| Compound | Space group | Theory | Remark | Result |
|---|---|---|---|---|
| CaMgAu2 | R-3m | r2SCAN meta-GGA | - | elastic constant (C11) 108 GPa; elastic constant (C12) 51.8 GPa; elastic constant (C13) 32.5 GPa; elastic constant (C33) 42.5 GPa; elastic constant (C44) 24.4 GPa; elastic constant (C14) 4.7 GPa |
| tetragonal PtZr2 | I4/mcm | r2SCAN meta-GGA | - | elastic constant (C11) 199 GPa; elastic constant (C12) 152 GPa; elastic constant (C13) 96.7 GPa; elastic constant (C33) 242 GPa; elastic constant (C44) 31.0 GPa; elastic constant (C66) 7.4 GPa |
| monoclinic SnCuPd4 | C2/m | r2SCAN meta-GGA | - | elastic constant (C44) 55.2 GPa; elastic constant (C55) 29.5 GPa; elastic constant (C66) 60.8 GPa; elastic constant (C15) 21.1 GPa; elastic constant (C25) -26.1 GPa; elastic constant (C35) -1.6 GPa |
| Cu(NH3)2CO3 | P21/c | r2SCAN+rVV10 | - | elastic constant (C44) 17.3 GPa; elastic constant (C55) 16.4 GPa; elastic constant (C66) 16.6 GPa; elastic constant (C15) -6.8 GPa; elastic constant (C25) -5.9 GPa; elastic constant (C35) -1.8 GPa |
| monoclinic Ga2Sr3As4 | C2/m | r2SCAN+rVV10 | elastically unstable | elastic constant (C11) 68.2 GPa; elastic constant (C12) 29.3 GPa; elastic constant (C13) 20.2 GPa; elastic constant (C22) 95.5 GPa; elastic constant (C23) 11.4 GPa; elastic constant (C33) 82.3 GPa |
| monoclinic ZnAgBaF7 | P2_1/c | r2SCAN meta-GGA | - | elastic constant (C11) 76.5 GPa; elastic constant (C12) 48.6 GPa; elastic constant (C13) 42.4 GPa; elastic constant (C22) 91.4 GPa; elastic constant (C23) 41.3 GPa; elastic constant (C33) 104 GPa |
| Ba8Zn2Ga | C2/m | r2SCAN meta-GGA | - | elastic constant (C11) 21.2 GPa; elastic constant (C12) 8.0 GPa; elastic constant (C13) 5.3 GPa; elastic constant (C22) 24.8 GPa; elastic constant (C23) 6.7 GPa; elastic constant (C33) 22.0 GPa |
| BaRu2O8 | C2/m | r2SCAN meta-GGA | - | elastic constant (C11) 40.2 GPa; elastic constant (C12) 12.8 GPa; elastic constant (C13) 31.9 GPa; elastic constant (C22) 53.6 GPa; elastic constant (C23) 17.6 GPa; elastic constant (C33) 84.7 GPa |